DFT results

[rev-vdW-DF2//r2SCAN+rVV10] (100) surface of β-ZrF4, reaction Zr(OH)2* + 2 F* → Zr vacancy + ZrF2(OH)2(g) at a top Zr atom (originally bonded to 6 F), in-plane supercell area: 1.54 nm2 (remark: not checked against measurements): etch product desorption energy = 3.07 eV
[HSE06-D3(BJ)//r2SCAN+rVV10] surface-fluorinated monoclinic ZrO2(-111) (F coverage: 18.0 atoms/nm²), reaction ZrCl2* + 2 F* → Zr vacancy + ZrF2Cl2(g) at a top Zr atom (originally bonded to 6 F; already out on the surface, 6.4 Å from its lattice site), restructured surface, 1.33 nm² supercell (remark: not checked against measurements; the surface has many rebuilt forms, and lower ones may exist; the surface is metastable, as it has a lower form): etch product desorption energy = 2.44 eV
[ωB97M-V//r2SCAN+rVV10] α-AlF3 (01-12) surface with one additional AlF3 unit on it, reaction Al(NH2)2* + F* → AlF(NH2)2(g) at the added Al atom (originally bonded to 5 F), in-plane supercell area: 1.92 nm2 (remark: not checked against measurements): etch product desorption energy = 4.41 eV